orthorhombic SrLu2O4 (strontium lutetium oxide) (#62), ion: Sb3+
functional: r2SCAN with spin-orbit coupling, ΔSCF
Stokes shift ΔS for Sb³⁺ ions: 1.41 eV